free-standing (001)-cut membrane of rutile-structured GeO2 (P42/mnm) comprising 10 cationic layers, bare / r²SCAN+rVV10 (remark: not checked against measurements) / surface stress along the cell's 4.40 Å edge (positive if tensile): 4.72 N/m / surface stress perpendicular to the cell's 4.40 Å edge (positive if tensile): 4.72 N/m / magnitude of the shear surface stress along the cell's 4.40 Å edge: 0.00 N/m